compound  space group  case  method  remark  result
rhombohedral Ti8C5  R-3m, #166  V_Ti migration, path: the easiest  r2SCAN on a learned potential's paths  -  activation energy for migration 3.45 eV
orthorhombic Ga2ZnO4  Imma, #74  V_Zn migration, ion charge: 2, path: the easiest  r2SCAN on a learned potential's paths  -  activation energy for migration 0.45 eV
AlN  -  Fe hopping between interstitial positions, q = 0, unpaired electrons: 2  RPA+ on HSE06's orbitals  2 of the search's elastic bands or relaxations gave no result, which could hide a lower path; r2SCAN's value in the smaller cell, where this and the later corrections are taken, differs from the larger cell's by 0.24 eV; this method missed its lab check  energy barrier for diffusion within the (0 0 1) plane 1.17 eV
garnet Al5Y3O12  -  vacancy-assisted diffusion of substitutional N on O sites, q = +1  HSE  this method missed its lab check  three-dimensional diffusion barrier 1.30 eV